Q: What does r2SCAN+rVV10 give for the reaction Zr-O + H2O → Zr-OH + H-O of one molecule with one Zr-O bond in ZrSiO₄ in non-crystalline form (at one 2.23 Å bond picked as typical, with the attacked Zr bonded to 7 O, and the leaving O to 4 Zr at angles of 97°, 109° and 140° to the bond, before the molecule comes) (remark: a learned potential made the glass)?
A: The Bader charge on Zr at the site of attack is 2.72 e and the Bader charge on the leaving O atom is -1.34 e.

Task: estimate the r2SCAN+rVV10 result for the reaction Zr-O + NH3 → Zr-NH2 + H-O of one molecule with one Zr-O bond in ZrO₂ in non-crystalline form (at one 2.05 Å bond picked as typical, with the attacked Zr bonded to 7 O, and the leaving O to 3 Zr at angles of 98° and 140° to the bond, before the molecule comes) (remark: a learned potential made the glass).
Answer: Bader charge on Zr at the site of attack 2.67 e and Bader charge on the leaving O atom -1.34 e